Simulation summary

BMe3 adsorbed on Ru(0001), with a full layer of H in fcc hollows, coverage 0.99 × 10¹⁴ cm⁻², molecular state
functional: r2SCAN+rVV10
Bader charge on the adsorbate (net, positive for electron loss): -0.03 e
change in work function on adsorption (ΔΦ): -0.17 eV

a-InGaZnO (In:Ga:Zn = 1:1:2), Zn atom (bonded to 4 O; 2.10 Å from the defect) at an O vacancy (charge 0; the missing O was bonded to 2 Ga and 1 Zn; nearest metals Ga at 1.4 Å, Ga at 1.4 Å, Zn at 2.1 Å, In at 3.1 Å and Zn at 3.2 Å)
functional: r2SCAN
remark: not checked against measurements; a learned potential made the glass; with the core hole its sign may differ
Zn 1s binding energy shift in the initial-state approximation, relative to the Zn mean in the pristine film: 0.30 eV
Zn 1s binding energy shift without final-state effects, relative to the same atom in the absence of the defect: 0.40 eV

beta-Si3N4 in P63/m, interstitial C, in its lowest form at each charge
functional: HSE06
remark: the supercell may bias an open shell's anisotropy; not checked against measurements
ε(0/-1) − E_VBM at ΔV/V = -1.5% (hydrostatic): 2.407 eV
ε(0/-1) − E_VBM at ΔV/V = +1.5% (hydrostatic): 2.424 eV
thermodynamic transition level ε(0/-1) relative to the valence band maximum under -2% biaxial strain in the (001) plane: 2.220 eV
thermodynamic transition level ε(0/-1) relative to the valence band maximum under +2% biaxial strain in the (001) plane: 2.581 eV
(0/-1) charge transition level above the VBM at -1% strain under uniaxial stress along [100], most favorable defect orientation: 2.407 eV
(0/-1) charge transition level above the VBM at +1% strain under uniaxial stress along [100], most favorable defect orientation: 2.459 eV

alpha-quartz silica, Ga_Si, charge +1, spin 1, about C1 symmetry, nucleus: O with 1 Si at 1.61 Å and 1 Ga at 1.74 Å, 2.86 Å from the atom with the most spin
functional: PBEsol on HSE06 geometries
remark: HSE06, which gave the structure, may spread the hole too far
¹⁷O isotropic hyperfine coupling constant: -2.76 MHz
anisotropic ¹⁷O hyperfine coupling constant b (A∥ = a + 2b): 7.08 MHz
oxygen-17 quadrupole coupling constant (QCC): -4.60 MHz
Voronoi spin population of the atom: 0.177 electrons

the gas-phase dissociative ionization e⁻ + phenol → Ph⁺ + OH + 2 e⁻
functional: PBE0-D3(BJ)//ωB97X-D3(BJ)
thermochemical threshold at 0 K: 12.93 eV

isolated neutral Mo–Sb atom pair, lowest state found, φ defined by V(r) = (Z_1Z_2e²/4πε_0r)φ(r)
functional: scalar-relativistic r2SCAN
remark: not checked against measurements
screening function χ at an internuclear separation of 1.4 Å: 0.00229
screening function χ at an internuclear separation of 1.5 Å: 0.00163
screening function χ at an internuclear separation of 1.6 Å: 0.00114
screening function χ at an internuclear separation of 1.8 Å: 0.000455
screening function χ at an internuclear separation of 2 Å: 9.8e-05
screening function χ at an internuclear separation of 2.2 Å: -7.39e-05

Si(100)-(2×1) with the dangling bond of each dimer atom saturated by Cl, band of the Si-Cl stretch of Cl bonded to Si (mixed with the motion of the slab's own bonds; the lower in wavenumber of 2 such; 7 modes per cell), 1.2 nm² surface cell
functional: PBEsol
harmonic freq. (intensity-weighted avg.): 539 cm^-1

Ce-alloyed polar Pca2₁ HfO₂ with Ce on 6.25% of cation sites, (001) layer strained biaxially by +3%, random alloy modelled by a single Hf₃₀Ce₂O₆₄ SQS, no domain walls, long axis as 1 and polarization direction as 3, fluorite taken as the nonpolar reference
functional: PBEsol
remark: not checked against measurements
e33: -2.53 C m⁻²
e31: -4.04 C m⁻²
e32: -2.23 C m⁻²
e15: -0.79 C m⁻²
e24: 0.29 C m⁻²

Ti(NMe2)4 adsorbed on Si0.5Ge0.5(100)-(2×1), with one Cl on each dimer atom, coverage 0.82 × 10¹⁴ cm⁻², molecular state
functional: r2SCAN+rVV10
remark: the gap nearly closes, so it's sensitive to the cell and method; one random arrangement of the alloy; at best metastable, as a reacted form is lower in r2SCAN+rVV10
Bader charge on the adsorbate (net, positive for electron loss): 0.06 e
adsorbate-induced shift of the vacuum level: -0.21 eV

clean (111) surface of rhodium, B atom (bonded to 3 C, and to 3 Rh of the surface) of intact adsorbed BMe3, 1.01 nm⁻² coverage
functional: PBEsol ΔSCF on r2SCAN+rVV10 geometries
remark: its lab check passed, but had no case like this
BE(B 1s) relative to the Fermi edge with single-line experimental calibration: 188.99 eV

CH₂NCHC(CH₂)O(ads) → CH₂C(O)CHNCH(ads) + H(ads) on the Cu(111) surface
functional: harmonic transition-state theory on optB88-vdW//rev-vdW-DF2
remark: the same calculation in rev-vdW-DF2 missed its lab check on barriers
200 °C forward rate constant, log10(k/s⁻¹): 0.3
300 °C forward rate constant, log10(k/s⁻¹): 2.6
400 °C forward rate constant, log10(k/s⁻¹): 4.3
log10 of the reverse rate constant in s⁻¹ at 300 °C, per site at unit coverages: 8.0

isolated neutral N–Br atom pair, b = 0 trajectory on the lowest electronic state found, as a function of relative translational energy
functional: scalar-relativistic LDA
remark: not checked against measurements
minimum interatomic separation R_min in a collision at 1000 eV: 0.3979 angstrom
minimum interatomic separation R_min in a collision at 3000 eV: 0.2515 angstrom

Li atom inserted into amorphous Ta₃N₅, Fermi level in the centre of the gap
functional: r2SCAN+rVV10 on r2SCAN geometries
remark: not checked against measurements; a learned potential made the glass
most stable charge state: 1 e

a-InGaZnO (In:Ga:Zn = 1:2:1), O atom (bonded to 2 In and 1 Ga at 1.81 to 2.11 Å) (the higher in coupling of 2 such), defect-free, melt-quenched sample 2
functional: HSE06 on r2SCAN geometries
remark: such values missed their lab check; a learned potential made the glass
¹⁷O quadrupolar coupling constant C_Q: 5.72 MHz

reaction 13/5 Al(CH3CH(CH2)CH3)3(g) + Ni(CH2CHCH2)Cp(g) → NiAl(s) + 8/5 AlCp(g) + 39/5 CH3C(CH2)CH3(g) + 49/10 H2(g)
functional: rev-vdW-DF2
remark: this method missed its lab check, putting depositions too far uphill
E_elec(products) − E_elec(reactants): 5.03 eV
Gibbs free energy of reaction at 200 °C and 1 bar partial pressure of each gas: -3.66 eV
Gibbs free energy of reaction at 300 °C and 1 bar partial pressure of each gas: -5.19 eV
Gibbs free energy of reaction at 400 °C and 1 bar partial pressure of each gas: -6.72 eV

amorphous InGaZnO4 of low density (5.53 g/cm³), Zn atom (bonded to 4 O; 2.81 Å from the defect) at interstitial H (charge -1; as a hydroxyl; nearest metals Zn at 2.5 Å, Ga at 2.6 Å, In at 2.7 Å, Zn at 2.8 Å and Ga at 3.0 Å)
functional: HSE06 on r2SCAN geometries
remark: such values missed their lab check; a learned potential made the glass; the structure isn't a minimum in HSE06; metals trap two of the electrons, and in HSE06 such forms are almost never as stable as charge +1; includes a lasting rearrangement of the glass
C_Q (e²qQ/h) of ⁶⁷Zn: 27.3 MHz

solid Al2(mmp)2Cl4, molecular crystal, P21/c symmetry, primitive-cell Z = 2, hypothetical structure with the Ga analogue as template
functional: rev-vdW-DF2
calculated density: 1.511 g/cc
lattice repeat distance along the unique axis: 13.346 angstrom

CH₃NH* dissociation to CH₂NH* and H* on the Mo/N termination of β-Mo₂N(001)
functional: harmonic transition-state theory on r2SCAN+rVV10//rev-vdW-DF2
remark: the same calculation in rev-vdW-DF2 missed its lab check on barriers
200 °C forward rate constant, log10(k/s⁻¹): 6.1
300 °C forward rate constant, log10(k/s⁻¹): 7.1
400 °C forward rate constant, log10(k/s⁻¹): 7.9
log10 of the reverse rate constant in s⁻¹ at 300 °C, per site at unit coverages: 2.5

decomposition of *Al(CH₃)₃ to *Al(CH₃)₂ and *CH₃ over Al-terminated θ-CuAl₂(001) already covered by 8.2 Cl adatoms per nm², supercell area of 1.46 nm²
functional: r2SCAN+rVV10//rev-vdW-DF2
remark: the same calculation in rev-vdW-DF2 missed its lab check on clean surfaces' barriers; the surface itself rearranges; the layer rearranges into a higher form than its reference, and a lower one may exist; any barrier to entering the layer is left out
E_TS − E(gas-phase reactant): 0.09 eV

dipolar dissociation (DD) channel e⁻ + SF₆ → F⁻ + [SF₅]⁺ + e⁻ (gas phase)
functional: r2SCAN-D4//ωB97X-D3(BJ)
remark: not checked against measurements
thermochemical threshold at 0 K: 10.72 eV

one Y atom on a free-standing trigonal-prismatic (1H) WS₂ monolayer missing one S atom from its upper face
functional: r2SCAN+rVV10
remark: this method missed its lab check
maximum binding energy over all sites, relative to the free atom (positive = bound): 5.47 eV
energy of the transition state for crossing the sheet, with the free atom as zero: 2.59 eV
formation energy at the most stable site, referenced to bulk Y: -1.14 eV
transition-state energy for passing through the sheet, relative to bulk Y: 6.92 eV
energy at the global minimum site vs. adatom on the pristine sheet: -3.49 eV
transition-state energy for passing through the sheet, relative to an adatom on the pristine sheet: 4.57 eV

fluorinated monoclinic HfO2(-111), with 18.3 F per nm², reaction Hf* + 4 F* + SiBr4(g) → Hf vacancy + HfF3Br(g) + SiFBr3(g) at a top Hf atom (originally bonded to already come out onto the surface, 6.3 Å from its site, and has 6 F), in a rebuilt form of the surface, 1.31 nm² cell
functional: r2SCAN+rVV10
remark: this method missed its lab check on which materials etch; the surface has many rebuilt forms, and lower ones may exist; the surface is metastable, as it has a lower form
overall reaction energy, normalized per atom removed: 2.48 eV

SiHCl₃ adsorbate on the Ni/Si-terminated NiSi(111) slab with a pre-existing Si adlayer of 2.6 atoms nm⁻², supercell area of 1.16 nm²
functional: RPBE//rev-vdW-DF2
remark: the same calculation in rev-vdW-DF2 missed its lab check on clean surfaces
E_ad (negative = bound): 0.23 eV
shift in adsorption energy vs. the clean surface (positive if weaker): 0.03 eV

gas-phase dissociative electron attachment e⁻ + ZrCl3(NMe2) → ZrCl2(NMe2) + Cl⁻
functional: ωB97M-V//ωB97X-D3(BJ)
remark: not checked against measurements
thermochemical threshold at 0 K: 1.41 eV